DFT results

| formula | symmetry | system | theory | defect formation enthalpy ΔH_f [eV] |
|---|---|---|---|---|
| rock-salt ZrN | Fm3̄m, no. 225 | neutral N-site vacancy (V_{N}), N-rich regime | r2SCAN | 3.63 |
| Al₄₇Mo₉Ti₈ | Pmmm, no. 47 | neutral Mo-site vacancy (V_{Mo}), Mo-rich regime | r2SCAN | 0.05 |
| tetradymite-type Bi₂TeSe₂ | - | neutral Bi-site vacancy (V_{Bi}), Bi-rich regime | r2SCAN+rVV10 | 2.81 |
| Mo₅Cu₄O₁₇ | P1̄, no. 2 | neutral O-site vacancy (V_{O}), O-rich regime | r2SCAN | 3.66 |
| TaHfBa₂O₆ | P6₃/mmc, no. 194 | neutral O-site vacancy (V_{O}), O-rich regime | r2SCAN | 6.33 |
| Nb₄In₄Ba₇KO₂₄ | P4̄3m, no. 215 | neutral O-site vacancy (V_{O}), O-rich regime | r2SCAN | -0.03 |
| Ca2FeAlO6 | P21/c | neutral O vacancy, O-rich | r2SCAN | 1.68 |
| V3As2O9 | P4bm | neutral As vacancy, As-rich | r2SCAN+U | 2.23 |
| NbO₅As | P2₁/c, no. 14 | neutral O-site vacancy (V_{O}), O-rich regime | r2SCAN | 2.05 |
| SbSiTe₃ | R3̄, no. 148 | neutral Sb-site vacancy (V_{Sb}), Sb-rich regime | r2SCAN+rVV10 | 0.94 |
| Ba13Ta16O48 | Fm-3m | neutral O vacancy, O-rich | r2SCAN | 6.94 |
| BiNaS₂ | P4₁2₁2, no. 92 | neutral Bi-site vacancy (V_{Bi}), Bi-rich regime | r2SCAN+rVV10 | 3.46 |
| BaGdO2 | R-3m | neutral O vacancy, O-rich | r2SCAN | 6.84 |
| Ni2Pd3 | C2/c | neutral Ni vacancy, Ni-rich | r2SCAN | 1.08 |
| AlSr₃LiAs₂Se₂ | P2/m, no. 10 | neutral Se-site vacancy (V_{Se}), Se-rich regime | r2SCAN+rVV10 | 5.18 |
| AlBN2 | Pna21 | neutral N vacancy, N-rich | r2SCAN | 5.98 |